Simulation summary

Task: estimate the PBE result for substitutional vanadium on the titanium site in half-Heusler TiPtSn [F4̄3m] (1/8 substitution).
Answer: net μ_spin per cell 1 μB and maximum site-projected spin moment 1.287 μB

Task: estimate the PBEsol result for substitutional boron on the silicon site (B_Si) in titanium orthosilicate [P321] (1/6 substitution).
Answer: substitution energy 4.22 eV

Task: estimate the MACE-MPA-0 (machine-learned potential) result for RuPtO₄ [Cmmm].
Answer: G_Hill 60.73 GPa and VRH Young's modulus 164.8 GPa

Q: What does PBE+D3(BJ) give for a sheet of CaH₂O₂ [P3̄m1] (1-layer)?
A: The energy of cleavage is 0.50 J/m^2.

Q: What does LDA give for Al₂In₂AsSb₃ [Amm2]?
A: The B0 is 54 GPa.

Q: What does PBE give for a neutral P vacancy (site 2 of 3) in a sheet of As4P3Br3 (30-atom cell)?
A: The distance between the outermost atomic planes is 4.822 Å, the average outward displacement of the defect's nearest neighbors is -0.101 Å and the largest displacement of a host atom is 1.988 Å.

Q: What does SCAN give for IrCo₂Ni [P3m1]?
A: The electronic DOS in a window of about ±0.4 eV centered on the Fermi energy is 0.891 states/eV per atom, the spin polarisation of the electronic states near the Fermi level is -46.26 % and the maximum site-projected spin moment is 2.060 μB.

Q: What does HSE06@PBE give for a (001)-oriented surface of rocksalt rubidium fluoride (11.2 Å thick)?
A: The calculated VBM–CBM gap is 6.78 eV.
In experiments on bulk RbF (Fm-3m), the band gap is 10.0 eV (approximate value).

Q: What does LDA give for orthorhombic cesium lead tribromide [Pnma]?
A: The calculated smallest direct gap is 2.799 eV.

Task: estimate the r2SCAN result for substitutional bismuth on the silicon site (Bi_Si) (next to 5 Ge and 5 W) in WGeSi [Cm] (1/12 substitution).
Answer: electronic DOS in a window of about ±0.4 eV centered on the Fermi energy 0.183 states/eV per atom

Task: estimate the rSCAN result for ordered HgTe₀.₇₅Se₀.₂₅ [P4̄3m].
Answer: calculated highest occupied to lowest unoccupied eigenvalue gap 0.000 eV

Q: What does MACE-MPA-0 (machine-learned potential) give for substitutional chlorine on the sulfur site (Cl_S) (next to 3 Mo) in TaMoS₄ [P6̄m2] (1/16 substitution) (remark: doubtful: it includes the strain energy of another functional's geometry)?
A: The substitution energy is 0.64 eV.